Computed values

Compound; Space group; System; Theory; Remark; Result
monoclinic HfO2; -; point defect Mo(Hf), charge 0, spin 1, about C1 symmetry, nucleus: O with 1 Mo at 2.01 Å and 2 Hf at 2.06 to 2.15 Å, 2.01 Å from the atom with the most spin; DD-PBE0 on HSE06 geometries; -; "isotropic ¹⁷O HFCC -1.41 MHz; ¹⁷O dipolar hyperfine coupling T (A∥ = a_iso + 2T) -2.57 MHz; ¹⁷O NQCC -2.39 MHz; spin density integrated over the atom's Voronoi cell 0.052 electrons"
wurtzite ZnO; -; point defect N(i), charge +1, spin 1, about Cs symmetry, nucleus: O with 4 Zn at 1.91 to 1.99 Å, 3.75 Å from the atom with the most spin, mean of 2 alike; r2SCAN on HSE06 geometries; in a test radical the isotropic part was over 25% off the all-electron value; "isotropic ¹⁷O HFCC -2.45 MHz; ¹⁷O dipolar hyperfine coupling T (A∥ = a_iso + 2T) -0.79 MHz"
α-quartz SiO2; P3221; Fe on Si's site, charge -1, spin 5/2, about C2 symmetry, nucleus: O with 2 Si at 1.60 to 1.62 Å, 4.34 Å from the atom with the most spin, mean of 2 alike; hybrid DFT (HSE06); -; "isotropic ¹⁷O HFCC -0.88 MHz; ¹⁷O dipolar hyperfine coupling T (A∥ = a_iso + 2T) -0.20 MHz; ¹⁷O NQCC -5.24 MHz; η_Q 0.23; spin density integrated over the atom's Voronoi cell 0.003 electrons; site-projected net spin of p character (PAW sphere) 0.002 electrons"
anatase TiO2; I41/amd; Al on Ti's site, charge +1, spin 1, about Cs symmetry, nucleus: O with 3 Ti at 1.91 to 2.02 Å, 2.71 Å from the atom with the most spin, mean of 2 alike; hybrid DFT (HSE06); a lower, rearranged state exists; "isotropic ¹⁷O HFCC -5.81 MHz; ¹⁷O dipolar hyperfine coupling T (A∥ = a_iso + 2T) -4.06 MHz; ¹⁷O NQCC 1.41 MHz; η_Q 0.53; spin density integrated over the atom's Voronoi cell 0.051 electrons; s-orbital spin population in the atom's PAW sphere 0.002 electrons"
rutile SnO2; -; point defect Ga(Sn), charge +1, spin 1, about C2v symmetry, nucleus: O with 2 Sn at 2.19 Å and 1 Ga at 2.21 Å, with the most spin, mean of 2 alike; hybrid DFT (HSE06); -; "isotropic ¹⁷O HFCC -25.9 MHz; ¹⁷O dipolar hyperfine coupling T (A∥ = a_iso + 2T) -66.3 MHz; ¹⁷O NQCC -13.5 MHz; η_Q 0.21; spin density integrated over the atom's Voronoi cell 0.909 electrons; s-orbital spin population in the atom's PAW sphere 0.013 electrons"
α-Al2O3; R-3c; nearest-neighbor Ge(Al)–v(O) pair, charge 0, spin 1/2, about C1 symmetry, nucleus: O with 3 Al at 1.82 to 1.93 Å and 1 Ge at 2.05 Å, 2.05 Å from the atom with the most spin; hybrid DFT (HSE06); -; "isotropic ¹⁷O HFCC -91.5 MHz; ¹⁷O dipolar hyperfine coupling T (A∥ = a_iso + 2T) -12.1 MHz; ¹⁷O NQCC 2.05 MHz; η_Q 0.29; spin density integrated over the atom's Voronoi cell 0.075 electrons; s-orbital spin population in the atom's PAW sphere 0.010 electrons"
monoclinic HfZrO4; Pc; point defect Si(Hf), polar orthorhombic phase, Hf and Zr in alternate (001) planes, charge -1, spin 1/2, about C1 symmetry, nucleus: O with 1 Si at 1.70 Å, 1 Hf at 2.11 Å and 1 Zr at 2.26 Å, 1.7 Å from the atom with the most spin; hybrid DFT (HSE06); -; "isotropic ¹⁷O HFCC -52.3 MHz; ¹⁷O dipolar hyperfine coupling T (A∥ = a_iso + 2T) -7.70 MHz; ¹⁷O NQCC 3.20 MHz; η_Q 0.88; spin density integrated over the atom's Voronoi cell 0.049 electrons; s-orbital spin population in the atom's PAW sphere 0.006 electrons"
HfSiO4; I41/amd; vacancy of Si, charge -3, spin 1/2, about Cs symmetry, nucleus: O with 2 Hf at 1.91 to 1.97 Å, 2.6 Å from the atom with the most spin; PBEsol on HSE06 geometries; this charge is never the stable one; "isotropic ¹⁷O HFCC -6.95 MHz; ¹⁷O dipolar hyperfine coupling T (A∥ = a_iso + 2T) -5.13 MHz; ¹⁷O NQCC 1.97 MHz; spin density integrated over the atom's Voronoi cell 0.030 electrons"
c-In2O3; -; point defect Cr(In), charge 0, spin 3/2, on the In site with 6 O at a mean 2.18 Å, about S6 symmetry, nucleus: O with 4 In at 2.13 to 2.22 Å, 4.02 Å from the atom with the most spin, mean of 6 alike; DD-PBE0 on HSE06 geometries; -; "isotropic ¹⁷O HFCC -0.24 MHz; ¹⁷O dipolar hyperfine coupling T (A∥ = a_iso + 2T) -0.17 MHz; ¹⁷O NQCC 1.51 MHz; spin density integrated over the atom's Voronoi cell 0.000 electrons"
InGaZnO4; P2/m; F on O's site next to interstitial F, Ga and Zn ordered in rows, charge +2, spin 1, on the O site with 2 Ga and 2 Zn at a mean 1.99 Å, about C1 symmetry, nucleus: O with 1 Ga at 1.82 Å and 2 Zn at 2.10 to 2.13 Å, 5.79 Å from the atom with the most spin; PBEsol on HSE06 geometries; the defect's images may have set the spin's place; "isotropic ¹⁷O HFCC -15.5 MHz; ¹⁷O dipolar hyperfine coupling T (A∥ = a_iso + 2T) -30.3 MHz; ¹⁷O NQCC -4.75 MHz; spin density integrated over the atom's Voronoi cell 0.395 electrons"
monoclinic Ga2O3; -; point defect N(i), charge 0, spin 1/2, about C1 symmetry, nucleus: O with 1 N at 1.32 Å and 1 Ga at 1.90 Å, 1.32 Å from the atom with the most spin; r2SCAN on HSE06 geometries; in a test radical the isotropic part was over 25% off the all-electron value; "isotropic ¹⁷O HFCC -42.7 MHz; ¹⁷O dipolar hyperfine coupling T (A∥ = a_iso + 2T) -44.5 MHz"
monoclinic ZrO2; P21/c; vacancy of O next to a vacancy of O, charge +1, spin 1/2, on the O site with 4 Zr at a mean 2.21 Å and the O site with 3 Zr at a mean 2.09 Å, about C1 symmetry, nucleus: O with 4 Zr at 2.12 to 2.34 Å, 4.43 Å from the atom with the most spin; DD-PBE0 on HSE06 geometries; -; "isotropic ¹⁷O HFCC -6.90 MHz; ¹⁷O dipolar hyperfine coupling T (A∥ = a_iso + 2T) -4.16 MHz; ¹⁷O NQCC 0.53 MHz; spin density integrated over the atom's Voronoi cell 0.066 electrons"